DFT results

When ordered In0.25Ga0.25Al0.5N in Pm, No. 6 (biaxially strained by -2.4% in the (010) plane) is calculated with HSE06@PBE, the calculated minimum direct energy gap is 3.169 eV.
When unstrained SiC (cubic, F-43m) is measured, the smallest direct gap is 6.0 eV (300 K). We ran PBEsol0 on 3C-silicon carbide in F-43m, No. 216 (biaxially strained by -1.5% in the (110) plane) and found that its calculated minimum direct energy gap is 6.286 eV.
When ordered Ba0.5Sr0.5HfO3 in P4/mmm, No. 123 (uniaxial [010] strain of +2%) is calculated with DFT-r2SCAN, the calculated minimum direct energy gap is 4.306 eV.
We ran rVV10 on ordered W0.25Mo0.75O3 in Pm, No. 6 (uniaxial [100] strain of -0.75%) and found that its calculated minimum direct energy gap is 2.182 eV.
We ran DFT-PBEsol on GeSiC2 in P3m1 and found that its calculated minimum direct energy gap is 2.997 eV.
When zinc-blende TiC in F-43m is calculated with DFT-HSE06, the calculated minimum direct energy gap is 1.137 eV.
We ran DFT-PBEsol on Ga7As6Sb in I-4m2, No. 119 and found that its calculated minimum direct energy gap is 0.159 eV.
We ran HSE06@PBE on ordered Ga0.6Al0.4P0.8As0.2 in Cm, No. 8 (uniaxial [001] strain of +1%) and found that its calculated minimum direct energy gap is 2.547 eV.
When NaBH8O7 in P-1, No. 2 is calculated with HSE06@PBE, the calculated minimum direct energy gap is 6.321 eV.
We ran HSE06@PBE on In3GaSe4 in P3m1 (-0.5% biaxial strain in the (11-20) plane) and found that its calculated minimum direct energy gap is 0.945 eV.
We ran HSE06@PBE on ordered Sn0.75Si0.25O2 in P2/m, No. 10 and found that its calculated minimum direct energy gap is 2.849 eV.
When calcite LuBO3 in R-3c is calculated with HSE06@PBE, the calculated minimum direct energy gap is 7.409 eV.